Computed values

Crystal & Symmetry & System & Theory & Remark & Result \\
\hline
Ir(CH3C(O)CHC(CH2)O)(acac)2 adsorbed on Ir(100) & - & acac: acetylacetonate & rev-vdW-DF2 & this method missed its lab check & formation energy taking Ir(s), CH$_4$(g), H$_2$O(g) and H$_2$(g) as the reference states 13.15 eV \\
ZrB2 & P6/mmm & Zn on Zr's site & PBEsol on r2SCAN geometries & not checked against measurements; may not be converged with the cell's size & heat of solution of zinc (references: bulk Zn and bulk Zr) 4.76 eV \\
wurtzite GaN & - & B-Fe pair (BGa–FeGa), charge 0, spin 5/2, about C1 symmetry, nucleus: B with 4 N at 1.65 to 1.68 Å, part of the defect, 3.12 Å from the atom with the most spin & PBEsol on HSE06 geometries & - & a$_{iso}$(¹¹B) 1.45 MHz; b(¹¹B) (A∥ = a + 2b) 0.83 MHz; e²qQ/h for ¹¹B 0.12 MHz; spin density integrated over the atom's Voronoi cell 0.013 electrons \\
2H-MoTe$_2$ & - & Fe replacing Mo (FeMo) & r2SCAN+rVV10 & - & net atomic charge of Fe from Bader analysis, defect charge state +1 0.41 e; net atomic charge of Fe from Bader analysis, defect charge state 0 0.43 e; net atomic charge of Fe from Bader analysis, defect charge state -1 0.45 e \\
monoclinic ZrO2 & P21/c & Sc on Zr's site next to Ti on Zr's site, charge 0, spin 1/2, about C1 symmetry & r2SCAN on HSE06 geometries & a lower, rearranged state exists & total net spin on oxygen atoms 1.05 electrons; total net spin on scandium atoms -0.01 electrons; total net spin on titanium atoms 0.00 electrons; total net spin on zirconium atoms -0.04 electrons \\
beta-Ga2O3 & C2/m & Si on O's site, threefold (two tetrahedral Ga neighbors) O site, neutral, Si relaxed off the site, 1e20 defects/cm³ & PBEsol (partly with r2SCAN force constants) + T-matrix and Boltzmann transport & the same calculation in r2SCAN missed its lab check; the longest shear waves are probably too slow & mode-averaged phonon-defect scattering rate at 1 THz with only the interatomic force constants (IFCs) perturbed 0.68 ns⁻¹ \\
clean Ru(0001) surface & - & band of the antisymmetric W-F stretch of F bonded to Ru and W (the higher in wavenumber of 2 such; one mode per cell) at the reacting site before the step WF5* → WF4* + F* (earlier: WF6 dissociates at its bond to F), 1.0 nm² cell & DFT-PBEsol & not checked against measurements & infrared band strength per cell for out-of-plane polarisation 0.0 km/mol \\
β-Si$_3$N$_4$(0001) surface terminated with 6.0 OH and 6.0 NH per nm² & - & band of the Si-O stretch of OH bonded to Si (3 modes per cell) at the reacting site before the step O-H* + HfCl4 → O-HfCl3* + HCl, 1.5 nm² cell & DFT-PBEsol & not checked against measurements & infrared band strength per cell for out-of-plane polarisation 79 km/mol \\
the gas-phase ligand exchange TiI4 + Ga(CH3)3 → Ti(CH3)I3 + Ga(CH3)2I & - & - & ωB97X-D3(BJ) & - & reaction entropy change ΔS at 298 K and a pressure of 1 bar 22.5 J/(mol K); zero-point energy correction to the reaction enthalpy -0.6 kJ mol⁻¹ \\
acid hydrolysis of the Sc–O bond in the Sc$_2$O$_3$ cluster model ScF$_2$(H$_2$O)-OSc(OH)$_2$(H$_2$O) by aqueous H$_3$O⁺ & - & 3 further explicit waters, etchant at 1 mol/L, hydrolysis & r2SCAN-D4/SMD//B3LYP-D4 & this method missed its lab check; the change with temperature is unreliable; the metal has fewer neighbors than in many solids, so may react far more easily than its film; the metal may hold too few waters; ωB97M-V's barriers on metals are below measured ones; forms with a further bridge, which can be much lower, were left out & common logarithm of the transition-state theory (TST) rate per bond per second in 1 molar etchant at 80 °C 6.5; common logarithm of the transition-state theory (TST) rate per bond per second in 1 molar etchant at 160 °C 7.6 \\
HF on Al-terminated ZrAl$_3$(110) with the ZrAl₃-type (D0₂₃) structure & - & - & optB88-vdW//rev-vdW-DF2 & the same calculation in rev-vdW-DF2 missed its lab check on binding energies; some starts fell apart, so it may be short-lived & adsorption free energy in the harmonic approximation at 200 °C and 10 Pa 0.68 eV; adsorption free energy in the harmonic approximation at 300 °C and 10 Pa 0.88 eV; adsorption free energy in the harmonic approximation at 400 °C and 10 Pa 1.08 eV \\
substitutional Ti_Sc at the coincidence boundary between Al$_3$Sc (111) and Si-terminated 3C-SiC (111) & - & one solute atom per 1.16 nm², matched at 4:13 surface cells, rotated by 13.9°, SiC strained by 4.1% and 4.1% & DFT-r2SCAN & this method missed its lab check; an idealized interface, with no sites tried inside the SiC; the conductor would break within itself first & Rice-Wang change in work of separation per solute atom, solute on the Al$_3$Sc fracture surface (negative if embrittling) 0.57 eV; areal change in work of separation caused by the solute (negative if embrittling), solute on the Al$_3$Sc fracture surface 0.08 J/m^2 \\